When a surface O atom (bonded to H and Al, and to Al of the adsorbate; 0.5 Å below the adsorbate-free surface's top heavy atom) beside intact adsorbed AlEt3 on Al2O3 (amorphous, 7.2 surface OH per nm²) (adsorbed at a surface density of 0.90 × 10¹⁴ per cm²) is calculated with PBEsol ΔSCF on r²SCAN+rVV10 geometries (remark: its lab check passed, but had no case like this; one small patch, and a learned potential made the glass; the surface is metastable, as it has a lower form), the binding energy E_b of the oxygen 1s level with respect to the vacuum level of the surface without adsorbates (calibrated to one measured line) is 537.31 eV and the O 1s core-level shift with respect to the substrate line is 1.26 eV. We ran PBEsol ΔSCF on r²SCAN+rVV10 geometries on a surface O atom (bonded to H and Si, and to Hf of the adsorbate; level with the adsorbate-free surface's top heavy atom) beside the adsorbed product of the step O-Hf(NEtMe)3* + tBuOH → O-Hf(NEtMe)2(OtBu)* + HNEtMe (earlier: Hf(NEtMe)4 binds at O-H and loses NEtMe as HNEtMe) on α-cristobalite SiO2(101) with 4.9 single silanols per nm² (coverage 0.61 per nm²) (remark: its lab check passed, but had no case like this; the product may have lower forms) and found that its binding energy E_b of the oxygen 1s level with respect to the vacuum level of the surface without adsorbates (calibrated to one measured line) is 538.67 eV and its O 1s core-level shift with respect to the substrate line is 0.73 eV. We ran HSE06 ΔSCF on r²SCAN+rVV10 geometries on a surface O atom (bonded to H and 2 Hf; donating an H bond to S; 0.1 Å above the adsorbate-free surface's top heavy atom) beside reacted H2S (split into SH (on Hf) and H (on O)) on bare monoclinic HfO2(001) (coverage 0.95 per nm²) (remark: its lab check passed, but had no case like this; the surface is metastable, as it has a lower form; other products may be lower) and found that its binding energy E_b of the oxygen 1s level with respect to the vacuum level of the surface without adsorbates (calibrated to one measured line) is 537.39 eV and its O 1s core-level shift with respect to the substrate line is 1.35 eV. When a surface O atom (bonded to H and Zn, and to Ga of the adsorbate; 0.7 Å above the adsorbate-free surface's top heavy atom; one of 2 alike) beside reacted GaMe3 (split into C2H6Ga (on O) and CH3 (on Zn)) on hydroxylated wurtzite ZnO(0001) (5.6 bridging OH/nm²) (adsorbed at a surface density of 0.92 × 10¹⁴ per cm²) is calculated with PBEsol ΔSCF on r²SCAN+rVV10 geometries (remark: its lab check passed, but had no case like this; the slab has an unscreened polarization field; the slab's own field lowers the top's lines by roughly 0.2 eV against the substrate's; other products may be lower), the binding energy E_b of the oxygen 1s level with respect to the vacuum level of the surface without adsorbates (calibrated to one measured line) is 534.87 eV and the O 1s core-level shift with respect to the substrate line is 1.35 eV. We ran PBEsol ΔSCF on r²SCAN+rVV10 geometries on a surface O atom (bonded to Ga and In, and to Zr of the adsorbate; 0.4 Å below the adsorbate-free surface's top heavy atom) beside reacted Zr(NMe2)4 (turned into C8H25N4Zr (with H from the slab, on Ga and O)) on InGaZnO4 (amorphous, 6.9 surface OH per nm²) (adsorbed at a surface density of 0.86 × 10¹⁴ per cm²) (remark: its lab check passed, but had no case like this; one small patch, and a learned potential made the glass; the surface is metastable, as it has a lower form; other products may be lower) and found that its binding energy E_b of the oxygen 1s level with respect to the vacuum level of the surface without adsorbates (calibrated to one measured line) is 534.63 eV and its O 1s core-level shift with respect to the substrate line is -0.01 eV. We ran RPBE ΔSCF on r²SCAN+rVV10 geometries on an O atom (bonded to C; O-C 1.14 Å; one of 3 alike) of intact adsorbed Mo(CO)6 on Mo(110)-(2×1) with 0.5 ML of O in threefold hollow sites (adsorbed at a surface density of 0.89 × 10¹⁴ per cm²) (remark: its lab check passed, but had no case like this; at best metastable, as a reacted form is lower) and found that its O 1s core-level binding energy relative to E_F (calibrated against one experimental peak) is 532.72 eV. We ran PBEsol ΔSCF on r²SCAN+rVV10 geometries on a surface O atom (bonded to 2 Zr, and to Hf of the adsorbate; level with the adsorbate-free surface's top heavy atom) beside the adsorbed product of the step Hf(NEtMe)4 → Hf(NEtMe)3* + NEtMe* on bare (-111) surface of monoclinic ZrO2 (adsorbed at a surface density of 0.75 × 10¹⁴ per cm²) (remark: its lab check passed, but had no case like this; the product may have lower forms) and found that its binding energy E_b of the oxygen 1s level with respect to the vacuum level of the surface without adsorbates (calibrated to one measured line) is 535.02 eV and its O 1s core-level shift with respect to the substrate line is -0.32 eV. When an O atom (bonded to C, and to Ru of the surface) of intact adsorbed CF3COOH on clean Ru(0001) (adsorbed at a surface density of 0.99 × 10¹⁴ per cm²) is calculated with RPBE ΔSCF on r²SCAN+rVV10 geometries (remark: its lab check passed, but had no case like this), the O 1s core-level binding energy relative to E_F (calibrated against one experimental peak) is 530.29 eV. We ran r²SCAN ΔSCF on an O atom (bonded to 1 Hf at 1.94 Å, 1 Ti at 2.00 Å and 1 Y at 2.10 Å; bonded to the added Y; 1.9 Å into the monoclinic HfO2(010) from the electrode's outer plane) at Y on Hf's site (2.8 Å into the monoclinic HfO2(010) from the electrode's outer plane) in a stack of m-phase HfO2(010) film between TiN(001) contacts (remark: atoms' shifts narrowly missed their lab check; one small model of the interface; the stack has a lower, rebuilt form; the oxide's binding energies are probably too high) and found that its O 1s core-level binding energy referenced to E_F and calibrated against one experimental peak is 530.44 eV. When a surface O atom (bonded to 3 Ti, and to Hf of the adsorbate; level with the adsorbate-free surface's top heavy atom) beside the adsorbed product of the step O-H* + Hf(NMe2)4 → O-Hf(NMe2)3* + HNMe2 on TiN(111) with a complete O monolayer at the would-be N positions and 1/3 ML of H bound to O (adsorbed at a surface density of 1.08 × 10¹⁴ per cm²) is calculated with r²SCAN ΔSCF on r²SCAN+rVV10 geometries (remark: its lab check passed, but had no case like this; an idealized termination; the product may have lower forms), the O 1s core-level binding energy relative to E_F (calibrated against one experimental peak) is 531.04 eV.